Computed values

1. Cs in Im-3m, #229: revTPSS (remark: from a calculation that gave no moduli) single-crystal elastic constant C11 2.0 GPa, single-crystal elastic constant C12 1.7 GPa, single-crystal elastic constant C13 1.7 GPa, single-crystal elastic constant C33 2.0 GPa [experimental value: C11 = 2.45 GPa (0 K), C12 = 2.06 GPa (cubic, single crystal, 78 K)]
2. Rb in Im-3m, #229: B3LYP (remark: from a calculation that gave no moduli) single-crystal elastic constant C11 2.5 GPa, single-crystal elastic constant C12 2.5 GPa, single-crystal elastic constant C13 2.5 GPa, single-crystal elastic constant C33 2.5 GPa, single-crystal elastic constant C44 1.1 GPa, single-crystal elastic constant C66 1.1 GPa [experimental value: C11 = 2.96 GPa (cubic, single crystal, 170 K), C12 = 2.45 GPa (single crystal, 298 K), C44 = 1.7 GPa (bcc, 298 K)]
3. LaAuSb2 in P4/nmm: vdW-DF-cx single-crystal elastic constant C11 120 GPa, single-crystal elastic constant C12 53.6 GPa, single-crystal elastic constant C13 58.5 GPa, single-crystal elastic constant C33 90.8 GPa, single-crystal elastic constant C66 47.5 GPa